Crystal	Space group	Case	Theory	Remark	Result
Ti6SeO5	P-62m	(10-10) in-plane biaxial strain of +1%	GGA-PBEsol	-	elastic strain energy 2.825 meV/atom; mean biaxial stress (tension positive) 4.288 GPa
Pb4SnSTe4	R-3m	ε_biax = +2% in the (10-10) plane, all other strains zero	PET-OMAD-S (machine-learned potential)	-	elastic strain energy 7.245 meV/atom; mean biaxial stress (tension positive) 1.788 GPa
MnCoZn4	P4/mmm	-2% [100] uniaxial strain	PET-OMat-S (machine-learned potential)	-	elastic strain energy 1.314 meV/atom; longitudinal stress in uniaxial tension (+) or compression (−) -1.694 GPa
MgZnO2	R3m	+3.6% biaxial strain in the (10-10) plane	rigid-ion Morse (force field)	-	elastic strain energy 14.99 meV/atom; mean biaxial stress (tension positive) 5.590 GPa
SnGe3Se3Te	Pm	ε_biax = -2.4% in the (001) plane, all other strains zero	rVV10	-	elastic strain energy 7.922 meV/atom; mean biaxial stress (tension positive) -2.023 GPa
Al2In2PAsSb2	Cm	-1.5% [100] uniaxial strain	r2SCAN+SOC	-	elastic strain energy 1.952 meV/atom; longitudinal stress in uniaxial tension (+) or compression (−) -1.487 GPa
SrMgS2O8	R-3	(0001) in-plane biaxial strain of +3%	MACE-MPA-0 (machine-learned potential)	-	elastic strain energy 8.575 meV/atom; mean biaxial stress (tension positive) 3.486 GPa
L12 MnNi3	Pm-3m	-2% uniaxial strain along [110]	HSE12s	doubtful	elastic strain energy -122.7 meV/atom; longitudinal stress in uniaxial tension (+) or compression (−) -2.398 GPa
Cd4SeTe3	Pm	-1.5% biaxial strain in the (001) plane, other dimensions held	PET-OMAD-S (machine-learned potential)	-	elastic strain energy 4.495 meV/atom; mean biaxial stress (tension positive) -1.523 GPa
In4PSb3	R3m	(0001) in-plane biaxial strain of -3%	PET-OMAD-S (machine-learned potential)	-	elastic strain energy 16.09 meV/atom; mean biaxial stress (tension positive) -2.749 GPa
InGa2AlAs4	Pmm2	ε_biax = +1.6% in the (001) plane, all other strains zero	r2SCAN+D3(BJ)	-	elastic strain energy 5.897 meV/atom; mean biaxial stress (tension positive) 2.399 GPa
Cu2InGaSe2Te2	C2	ε_biax = +3% in the (001) plane, all other strains zero	PET-OMAD-S (machine-learned potential)	-	elastic strain energy 17.42 meV/atom; mean biaxial stress (tension positive) 3.396 GPa
stannite CuZn2InS4	I-42m	+1.6% uniaxial strain along [110]	PET-MAD-S 1.6 (machine-learned potential)	-	elastic strain energy 1.201 meV/atom; longitudinal stress in uniaxial tension (+) or compression (−) 1.181 GPa
beta-silicon carbide	-	ε_biax = +1.5% in the (110) plane, all other strains zero	GGA-PBEsol	-	elastic strain energy 8.248 meV/atom; mean biaxial stress (tension positive) 8.266 GPa
BaCO3	R3m	+1% biaxial strain in the (0001) plane	rev-vdW-DF2	-	elastic strain energy 0.817 meV/atom; mean biaxial stress (tension positive) 0.953 GPa
B1 tantalum carbide	-	(110) in-plane biaxial strain of -1%	PET-OMat-S (machine-learned potential)	-	elastic strain energy 4.245 meV/atom; mean biaxial stress (tension positive) -6.208 GPa